First-principles data

r²SCAN + SOC predicts that Cs₂ZrGe₂O₇ (space group C2/c, No. 15) has a SOC-induced valence-band spin splitting of 0.00 meV, a linear-in-k valence-band spin-splitting parameter of 0.00 eV Å, a spin-splitting energy ΔE (CB) of 0.00 meV and a conduction-band spin-splitting coefficient α of 0.00 eV Å. DFT (r2SCAN) predicts that ordered Sr₀.₂₅Ca₀.₇₅Si (space group Pmm2, No. 25) has a ΔEf of -0.6 eV/atom.